DFT results

- beta-gallium sesquioxide, gallium-site chromium, most stable configuration of each charge state: DD-r2SCAN (remark: the supercell may bias an open shell's anisotropy; not checked against measurements) P_min (q = 0), lowest principal value of the elastic dipole tensor Pij (P > 0 for expansion) 0.3 eV, middle principal value of the elastic dipole tensor Pij at q = 0 (positive = expands the crystal) 0.6 eV, maximum eigenvalue of the elastic dipole tensor Pij for q = 0 (positive = expansive) 0.9 eV
- β-trisilicon tetranitride, hydrogen–germanium complex (H_{i}–Ge_{Si}), most stable configuration of each charge state: HSE06 (remark: not checked against measurements) P_min (q = +1, EF at VBM), lowest principal value of the elastic dipole tensor Pij (P > 0 for expansion) 8.5 eV, P2 (principal elastic dipole components ordered P1 ≤ P2 ≤ P3, positive = expansive), q = +1, EF = E_VBM 9.4 eV, maximum eigenvalue of the elastic dipole tensor Pij for q = +1 and EF = E_VBM (positive = expansive) 10.9 eV
- 4H-SiC [P63mc], B on Si's site next to O on C's site, in its lowest form at each charge: HSE06 (remark: not checked against measurements) P_min (q = +1, EF at VBM), lowest principal value of the elastic dipole tensor Pij (P > 0 for expansion) -18.3 eV, P2 (principal elastic dipole components ordered P1 ≤ P2 ≤ P3, positive = expansive), q = +1, EF = E_VBM -12.8 eV, maximum eigenvalue of the elastic dipole tensor Pij for q = +1 and EF = E_VBM (positive = expansive) 3.0 eV
- AlN (aluminium nitride), zirconium in an interstitial position, lowest-energy structure on the migration pathway: r²SCAN (remark: not checked against measurements) P_min (q = +2, EF at VBM), lowest principal value of the elastic dipole tensor Pij (P > 0 for expansion) 23.5 eV, P2 (principal elastic dipole components ordered P1 ≤ P2 ≤ P3, positive = expansive), q = +2, EF = E_VBM 23.9 eV, maximum eigenvalue of the elastic dipole tensor Pij for q = +2 and EF = E_VBM (positive = expansive) 44.3 eV
- Cu2O (red copper oxide) [Pn-3m], hydrogen–hydrogen complex (H_{i}–H_{i}), most stable configuration of each charge state: HSEsol (remark: not checked against measurements) P_min (q = 0), lowest principal value of the elastic dipole tensor Pij (P > 0 for expansion) 5.9 eV, middle principal value of the elastic dipole tensor Pij at q = 0 (positive = expands the crystal) 7.4 eV, maximum eigenvalue of the elastic dipole tensor Pij for q = 0 (positive = expansive) 13.1 eV
- hexagonal lanthanum sesquioxide [P-3m1], oxygen–aluminum complex (O_{i}–Al_{La}), most stable configuration of each charge state: DD-r2SCAN (remark: the pair may not be bound; not checked against measurements) P_min (q = 0), lowest principal value of the elastic dipole tensor Pij (P > 0 for expansion) -13.8 eV, middle principal value of the elastic dipole tensor Pij at q = 0 (positive = expands the crystal) -7.7 eV, maximum eigenvalue of the elastic dipole tensor Pij for q = 0 (positive = expansive) 2.6 eV
- ZnO (zinc monoxide), lithium–copper complex (Li_{Zn}–Cu_{Zn}), most stable configuration of each charge state: HSE06 (remark: not checked against measurements) P_min (q = -1, EF at VBM), lowest principal value of the elastic dipole tensor Pij (P > 0 for expansion) -3.7 eV, P2 (principal elastic dipole components ordered P1 ≤ P2 ≤ P3, positive = expansive), q = -1, EF = E_VBM -2.9 eV, maximum eigenvalue of the elastic dipole tensor Pij for q = -1 and EF = E_VBM (positive = expansive) -2.8 eV
- alpha-aluminum(III) oxide, aluminum-site bismuth, most stable configuration of each charge state: DD-r2SCAN (remark: not checked against measurements) P_min (q = +2, EF at VBM), lowest principal value of the elastic dipole tensor Pij (P > 0 for expansion) 17.6 eV, P2 (principal elastic dipole components ordered P1 ≤ P2 ≤ P3, positive = expansive), q = +2, EF = E_VBM 17.6 eV, maximum eigenvalue of the elastic dipole tensor Pij for q = +2 and EF = E_VBM (positive = expansive) 30.9 eV
- monoclinic HfO2 [P21/c], W on Hf's site next to a vacancy of Hf, in its lowest form at each charge: HSE06 (remark: the supercell may bias an open shell's anisotropy; not checked against measurements) P_min (q = -3, EF at VBM), lowest principal value of the elastic dipole tensor Pij (P > 0 for expansion) -5.3 eV, P2 (principal elastic dipole components ordered P1 ≤ P2 ≤ P3, positive = expansive), q = -3, EF = E_VBM -0.7 eV, maximum eigenvalue of the elastic dipole tensor Pij for q = -3 and EF = E_VBM (positive = expansive) 12.0 eV
- fcc Ir [Fm-3m], In on Ir's site next to a vacancy of Ir, in the lowest form on its migration path: GGA-PBEsol (remark: this method missed its lab check) P_min, lowest principal value of the elastic dipole tensor Pij (P > 0 for expansion) -4.7 eV, middle principal value of the elastic dipole tensor Pij (positive = expands the crystal) -0.7 eV, P1 (elastic dipole principal values ordered P1 ≥ P2 ≥ P3, positive for dilatation of the crystal) 1.3 eV
- zinc-blende GaAs [F-43m], O on As's site next to interstitial H, in its lowest form at each charge: DD-r2SCAN P_min (q = +2, EF at VBM), lowest principal value of the elastic dipole tensor Pij (P > 0 for expansion) -0.7 eV, P2 (principal elastic dipole components ordered P1 ≤ P2 ≤ P3, positive = expansive), q = +2, EF = E_VBM 6.6 eV, maximum eigenvalue of the elastic dipole tensor Pij for q = +2 and EF = E_VBM (positive = expansive) 7.7 eV
- InGaZnO4 [P2/m], Au on Ga's site, with its cations ordered, in its lowest form at each charge: DD-r2SCAN (remark: the supercell may bias an open shell's anisotropy; not checked against measurements) P_min (q = -1, EF at VBM), lowest principal value of the elastic dipole tensor Pij (P > 0 for expansion) 7.8 eV, P2 (principal elastic dipole components ordered P1 ≤ P2 ≤ P3, positive = expansive), q = -1, EF = E_VBM 12.6 eV, maximum eigenvalue of the elastic dipole tensor Pij for q = -1 and EF = E_VBM (positive = expansive) 19.1 eV
- quartz (silicon(IV) oxide) [P3_221], copper in an interstitial position, most stable configuration of each charge state: HSE06 (remark: the supercell may bias an open shell's anisotropy; not checked against measurements) P_min (q = +2, EF at VBM), lowest principal value of the elastic dipole tensor Pij (P > 0 for expansion) -2.6 eV, P2 (principal elastic dipole components ordered P1 ≤ P2 ≤ P3, positive = expansive), q = +2, EF = E_VBM -1.5 eV, maximum eigenvalue of the elastic dipole tensor Pij for q = +2 and EF = E_VBM (positive = expansive) 3.3 eV
- HfZrO4 [Pc], interstitial Ge, an ordered alloy, in the lowest form on its migration path: r²SCAN (remark: a rival form or path lies close; not checked against measurements) P_min (q = 0), lowest principal value of the elastic dipole tensor Pij (P > 0 for expansion) 8.6 eV, middle principal value of the elastic dipole tensor Pij at q = 0 (positive = expands the crystal) 20.8 eV, maximum eigenvalue of the elastic dipole tensor Pij for q = 0 (positive = expansive) 32.8 eV
- AlAs (aluminium arsenide), phosphorus in an interstitial position, lowest-energy structure on the migration pathway: GGA-PBEsol (remark: a rival form or path lies close; not checked against measurements) P_min (q = +1, EF at VBM), lowest principal value of the elastic dipole tensor Pij (P > 0 for expansion) 4.1 eV, P2 (principal elastic dipole components ordered P1 ≤ P2 ≤ P3, positive = expansive), q = +1, EF = E_VBM 7.3 eV, maximum eigenvalue of the elastic dipole tensor Pij for q = +1 and EF = E_VBM (positive = expansive) 15.2 eV
- Si (elemental silicon), copper–gallium complex (Cu_{i}–Ga_{Si}), most stable configuration of each charge state: DD-r2SCAN P_min (q = 0), lowest principal value of the elastic dipole tensor Pij (P > 0 for expansion) 4.4 eV, middle principal value of the elastic dipole tensor Pij at q = 0 (positive = expands the crystal) 4.4 eV, maximum eigenvalue of the elastic dipole tensor Pij for q = 0 (positive = expansive) 5.3 eV
- zircon-type hafnium(IV) silicate, hydrogen–phosphorus complex (H_{i}–P_{Si}), most stable configuration of each charge state: DD-r2SCAN (remark: the pair may not be bound; not checked against measurements) P_min (q = +2, EF at VBM), lowest principal value of the elastic dipole tensor Pij (P > 0 for expansion) -1.8 eV, P2 (principal elastic dipole components ordered P1 ≤ P2 ≤ P3, positive = expansive), q = +2, EF = E_VBM -0.5 eV, maximum eigenvalue of the elastic dipole tensor Pij for q = +2 and EF = E_VBM (positive = expansive) 5.6 eV
- hcp cobalt metal [P6_3/mmc], substitutional rhodium dopant: RPBE (remark: this method missed its lab check) P_min, lowest principal value of the elastic dipole tensor Pij (P > 0 for expansion) 5.0 eV, middle principal value of the elastic dipole tensor Pij (positive = expands the crystal) 5.7 eV, P1 (elastic dipole principal values ordered P1 ≥ P2 ≥ P3, positive for dilatation of the crystal) 5.7 eV
- cubic diindium trioxide, indium-site bismuth, most stable configuration of each charge state: HSE06 (remark: not checked against measurements) P_min (q = +2, EF at VBM), lowest principal value of the elastic dipole tensor Pij (P > 0 for expansion) 3.3 eV, P2 (principal elastic dipole components ordered P1 ≤ P2 ≤ P3, positive = expansive), q = +2, EF = E_VBM 3.3 eV, maximum eigenvalue of the elastic dipole tensor Pij for q = +2 and EF = E_VBM (positive = expansive) 6.9 eV
- cubic Y2O3 [Ia-3], N on O's site, in its lowest form at each charge: DD-r2SCAN (remark: the supercell may bias an open shell's anisotropy; not checked against measurements) P_min (q = 0), lowest principal value of the elastic dipole tensor Pij (P > 0 for expansion) 0.8 eV, middle principal value of the elastic dipole tensor Pij at q = 0 (positive = expands the crystal) 2.7 eV, maximum eigenvalue of the elastic dipole tensor Pij for q = 0 (positive = expansive) 5.2 eV
- C (carbon) [Fd-3m], substitutional rhodium dopant, most stable configuration of each charge state: HSE06 (remark: the spin is unsure) P_min (q = -1, EF at VBM), lowest principal value of the elastic dipole tensor Pij (P > 0 for expansion) 25.4 eV, P2 (principal elastic dipole components ordered P1 ≤ P2 ≤ P3, positive = expansive), q = -1, EF = E_VBM 26.1 eV, maximum eigenvalue of the elastic dipole tensor Pij for q = -1 and EF = E_VBM (positive = expansive) 59.7 eV
- baddeleyite (zirconium(IV) oxide), hydrogen–fluorine complex (H_{i}–F_{i}), most stable configuration of each charge state: HSE06 (remark: the pair may not be bound; not checked against measurements) P_min (q = -2, EF at VBM), lowest principal value of the elastic dipole tensor Pij (P > 0 for expansion) 1.2 eV, P2 (principal elastic dipole components ordered P1 ≤ P2 ≤ P3, positive = expansive), q = -2, EF = E_VBM 5.6 eV, maximum eigenvalue of the elastic dipole tensor Pij for q = -2 and EF = E_VBM (positive = expansive) 8.8 eV
- C54 titanium disilicide, silicon-site germanium: RPBE (remark: not checked against measurements) P_min, lowest principal value of the elastic dipole tensor Pij (P > 0 for expansion) 2.4 eV, middle principal value of the elastic dipole tensor Pij (positive = expands the crystal) 2.5 eV, P1 (elastic dipole principal values ordered P1 ≥ P2 ≥ P3, positive for dilatation of the crystal) 2.8 eV
- fluorite-type CoSi2 [Fm-3m], B on Si's site: GGA-PBEsol (remark: not checked against measurements) P_min, lowest principal value of the elastic dipole tensor Pij (P > 0 for expansion) -10.6 eV, middle principal value of the elastic dipole tensor Pij (positive = expands the crystal) -4.9 eV, P1 (elastic dipole principal values ordered P1 ≥ P2 ≥ P3, positive for dilatation of the crystal) -4.9 eV
- wurtzite GaN [P63mc], P on N's site next to P on N's site, in its lowest form at each charge: r²SCAN (remark: not checked against measurements) P_min (q = 0), lowest principal value of the elastic dipole tensor Pij (P > 0 for expansion) 33.6 eV, middle principal value of the elastic dipole tensor Pij at q = 0 (positive = expands the crystal) 34.6 eV, maximum eigenvalue of the elastic dipole tensor Pij for q = 0 (positive = expansive) 37.2 eV
- wurtzite beryllium monoxide, hydrogen–hydrogen complex (H_{i}–H_{i}), most stable configuration of each charge state: DD-r2SCAN (remark: the pair may not be bound; not checked against measurements) P_min (q = +2, EF at VBM), lowest principal value of the elastic dipole tensor Pij (P > 0 for expansion) 6.1 eV, P2 (principal elastic dipole components ordered P1 ≤ P2 ≤ P3, positive = expansive), q = +2, EF = E_VBM 8.2 eV, maximum eigenvalue of the elastic dipole tensor Pij for q = +2 and EF = E_VBM (positive = expansive) 24.1 eV
- theta-CuAl2 [I4/mcm], Mo on Al's site: RPBE (remark: not checked against measurements) P_min, lowest principal value of the elastic dipole tensor Pij (P > 0 for expansion) -3.9 eV, middle principal value of the elastic dipole tensor Pij (positive = expands the crystal) -1.9 eV, P1 (elastic dipole principal values ordered P1 ≥ P2 ≥ P3, positive for dilatation of the crystal) -0.5 eV
- Ta (elemental tantalum) [Im-3m], hydrogen in an interstitial position, lowest-energy structure on the migration pathway: RPBE (remark: the same calculation in PBEsol missed its lab check) P_min, lowest principal value of the elastic dipole tensor Pij (P > 0 for expansion) 3.1 eV, middle principal value of the elastic dipole tensor Pij (positive = expands the crystal) 3.1 eV, P1 (elastic dipole principal values ordered P1 ≥ P2 ≥ P3, positive for dilatation of the crystal) 3.5 eV
- Ru (elemental ruthenium), fluorine in an interstitial position, lowest-energy structure on the migration pathway: r²SCAN (remark: the same calculation in PBEsol missed its lab check) P_min, lowest principal value of the elastic dipole tensor Pij (P > 0 for expansion) 24.4 eV, middle principal value of the elastic dipole tensor Pij (positive = expands the crystal) 24.4 eV, P1 (elastic dipole principal values ordered P1 ≥ P2 ≥ P3, positive for dilatation of the crystal) 38.0 eV
- anatase (titanium(IV) oxide), titanium-site copper, most stable configuration of each charge state: DD-r2SCAN (remark: the supercell may bias an open shell's anisotropy; not checked against measurements) P_min (q = -2, EF at VBM), lowest principal value of the elastic dipole tensor Pij (P > 0 for expansion) 2.0 eV, P2 (principal elastic dipole components ordered P1 ≤ P2 ≤ P3, positive = expansive), q = -2, EF = E_VBM 5.7 eV, maximum eigenvalue of the elastic dipole tensor Pij for q = -2 and EF = E_VBM (positive = expansive) 6.6 eV
- rock-salt TaC [Fm-3m], interstitial O, in the lowest form on its migration path: RPBE (remark: not checked against measurements) P_min, lowest principal value of the elastic dipole tensor Pij (P > 0 for expansion) 20.1 eV, middle principal value of the elastic dipole tensor Pij (positive = expands the crystal) 20.1 eV, P1 (elastic dipole principal values ordered P1 ≥ P2 ≥ P3, positive for dilatation of the crystal) 27.0 eV
- Ge (germanium), germanium self-interstitial, most stable configuration of each charge state: r²SCAN P_min (q = 0), lowest principal value of the elastic dipole tensor Pij (P > 0 for expansion) 7.7 eV, middle principal value of the elastic dipole tensor Pij at q = 0 (positive = expands the crystal) 9.3 eV, maximum eigenvalue of the elastic dipole tensor Pij for q = 0 (positive = expansive) 15.9 eV